Compound  Symmetry  Method  Remark  Result
AlRhNiSc  F-43m  r2SCAN  -  elastic tensor component C11 166 GPa; elastic tensor component C12 155 GPa; elastic tensor component C44 79.3 GPa
Al4Ga7Zn  P-1  r2SCAN  -  elastic tensor component C24 4.0 GPa; elastic tensor component C25 3.0 GPa; elastic tensor component C26 -1.8 GPa; elastic tensor component C34 -2.2 GPa; elastic tensor component C35 0.2 GPa; elastic tensor component C36 1.0 GPa
rhombohedral CoZrF6  R-3  r2SCAN+U  -  elastic tensor component C15 0.6 GPa
α-CaAlF5  C2/c  r2SCAN  -  elastic tensor component C44 53.8 GPa; elastic tensor component C55 64.6 GPa; elastic tensor component C66 26.1 GPa; elastic tensor component C15 62.3 GPa; elastic tensor component C25 -19.4 GPa; elastic tensor component C35 -24.4 GPa
L11 AgPt  R-3m  r2SCAN  -  elastic tensor component C11 317 GPa; elastic tensor component C12 133 GPa; elastic tensor component C13 119 GPa; elastic tensor component C33 267 GPa; elastic tensor component C44 33.6 GPa; elastic tensor component C14 -15.1 GPa
AgPdF3  P21/m  r2SCAN  -  elastic tensor component C11 45.6 GPa; elastic tensor component C12 45.4 GPa; elastic tensor component C13 53.0 GPa; elastic tensor component C22 84.3 GPa; elastic tensor component C23 54.3 GPa; elastic tensor component C33 69.1 GPa
Al5W2  P4/mbm  r2SCAN  -  elastic tensor component C11 272 GPa; elastic tensor component C12 104 GPa; elastic tensor component C13 56.0 GPa; elastic tensor component C33 414 GPa; elastic tensor component C44 63.3 GPa; elastic tensor component C66 97.8 GPa
Ru2MgLa6  C2/m  r2SCAN  -  elastic tensor component C46 -4.1 GPa
Sc6Si2Se3S  C2/m  r2SCAN  -  elastic tensor component C46 -8.9 GPa
Co6Ti5Mg  Immm  r2SCAN  -  elastic tensor component C11 277 GPa; elastic tensor component C12 89.3 GPa; elastic tensor component C13 87.2 GPa; elastic tensor component C22 266 GPa; elastic tensor component C23 91.7 GPa; elastic tensor component C33 271 GPa
Ni3Fe4(PO4)6  P-1  r2SCAN+U  -  elastic tensor component C45 -0.6 GPa; elastic tensor component C46 2.1 GPa; elastic tensor component C56 1.0 GPa
C8H8Ag2N6O11Zn  P-1  r2SCAN+rVV10  -  elastic tensor component C44 14.6 GPa; elastic tensor component C55 9.7 GPa; elastic tensor component C66 14.8 GPa; elastic tensor component C14 -6.2 GPa; elastic tensor component C15 -4.5 GPa; elastic tensor component C16 -7.0 GPa
SnIrYb  P-62m  r2SCAN  -  elastic tensor component C11 167 GPa; elastic tensor component C12 105 GPa; elastic tensor component C13 95.8 GPa; elastic tensor component C33 134 GPa; elastic tensor component C44 55.1 GPa
Y3PtGe3  C2/m  r2SCAN  -  elastic tensor component C44 69.6 GPa; elastic tensor component C55 47.3 GPa; elastic tensor component C66 60.6 GPa; elastic tensor component C15 0.7 GPa; elastic tensor component C25 7.3 GPa; elastic tensor component C35 6.7 GPa
SrSnP  P4/nmm  r2SCAN+rVV10  -  elastic tensor component C11 74.8 GPa; elastic tensor component C12 52.8 GPa; elastic tensor component C13 11.9 GPa; elastic tensor component C33 124 GPa; elastic tensor component C44 20.1 GPa; elastic tensor component C66 47.6 GPa
HfNbO4  Cmmm  r2SCAN  -  elastic tensor component C11 461 GPa; elastic tensor component C12 28.2 GPa; elastic tensor component C13 179 GPa; elastic tensor component C22 430 GPa; elastic tensor component C23 200 GPa; elastic tensor component C33 375 GPa
Sn5Ga2Au4  C2/m  r2SCAN  -  elastic tensor component C46 -11.4 GPa
WZnMg2O6  R3  r2SCAN  -  elastic tensor component C15 -6.6 GPa
ZrHf2ScN4  P2/m  r2SCAN  -  elastic tensor component C46 27.8 GPa
MnTa2Ti  P4/mmm  r2SCAN  -  elastic tensor component C11 366 GPa; elastic tensor component C12 103 GPa; elastic tensor component C13 134 GPa; elastic tensor component C33 253 GPa; elastic tensor component C44 91.4 GPa; elastic tensor component C66 55.6 GPa
CoLaN3  C2/m  r2SCAN  -  elastic tensor component C44 17.3 GPa; elastic tensor component C55 10.9 GPa; elastic tensor component C66 11.8 GPa; elastic tensor component C15 4.2 GPa; elastic tensor component C25 -3.3 GPa; elastic tensor component C35 -4.8 GPa
Sn2Rh3Y  P6mm  r2SCAN  -  elastic tensor component C11 227 GPa; elastic tensor component C12 77.9 GPa; elastic tensor component C13 85.4 GPa; elastic tensor component C33 254 GPa; elastic tensor component C44 60.9 GPa
potassium copper phosphate (KCuPO4)  P2_1  r2SCAN  -  elastic tensor component C44 23.5 GPa; elastic tensor component C55 25.5 GPa; elastic tensor component C66 35.2 GPa; elastic tensor component C15 -5.0 GPa; elastic tensor component C25 -12.1 GPa; elastic tensor component C35 -1.2 GPa
MoSc2CaO6  P1  r2SCAN+U  -  elastic tensor component C24 4.6 GPa; elastic tensor component C25 -4.5 GPa; elastic tensor component C26 -4.6 GPa; elastic tensor component C34 -4.4 GPa; elastic tensor component C35 -1.2 GPa; elastic tensor component C36 1.1 GPa
Ti2ZrC2  R-3m  r2SCAN  elastically unstable  elastic tensor component C11 375 GPa; elastic tensor component C12 76.5 GPa; elastic tensor component C13 54.9 GPa; elastic tensor component C33 279 GPa; elastic tensor component C44 3.4 GPa; elastic tensor component C14 -27.9 GPa
Sn13Co2  P-1  r2SCAN  -  elastic tensor component C11 76.8 GPa; elastic tensor component C12 27.5 GPa; elastic tensor component C13 34.8 GPa; elastic tensor component C22 108 GPa; elastic tensor component C23 44.9 GPa; elastic tensor component C33 103 GPa
BaMg2V2O8  I41/acd  r2SCAN  -  elastic tensor component C11 158 GPa; elastic tensor component C12 75.9 GPa; elastic tensor component C13 55.5 GPa; elastic tensor component C33 149 GPa; elastic tensor component C44 62.5 GPa; elastic tensor component C66 53.7 GPa
C10H10N6  P-1  r2SCAN+rVV10  -  elastic tensor component C11 24.9 GPa; elastic tensor component C12 9.7 GPa; elastic tensor component C13 5.7 GPa; elastic tensor component C22 13.7 GPa; elastic tensor component C23 11.1 GPa; elastic tensor component C33 21.2 GPa
CuLa3O  Pnma  r2SCAN  -  elastic tensor component C11 99.2 GPa; elastic tensor component C12 48.3 GPa; elastic tensor component C13 48.9 GPa; elastic tensor component C22 90.4 GPa; elastic tensor component C23 42.8 GPa; elastic tensor component C33 103 GPa
Mn4Ti3Si4  Immm  r2SCAN  -  elastic tensor component C11 201 GPa; elastic tensor component C12 98.8 GPa; elastic tensor component C13 108 GPa; elastic tensor component C22 278 GPa; elastic tensor component C23 53.9 GPa; elastic tensor component C33 273 GPa
Ga9Pd2Ca3  Immm  r2SCAN  -  elastic tensor component C11 152 GPa; elastic tensor component C12 51.7 GPa; elastic tensor component C13 39.8 GPa; elastic tensor component C22 126 GPa; elastic tensor component C23 44.0 GPa; elastic tensor component C33 146 GPa
Mn3NiPt4  Cmmm  r2SCAN  -  elastic tensor component C11 270 GPa; elastic tensor component C12 148 GPa; elastic tensor component C13 156 GPa; elastic tensor component C22 270 GPa; elastic tensor component C23 144 GPa; elastic tensor component C33 269 GPa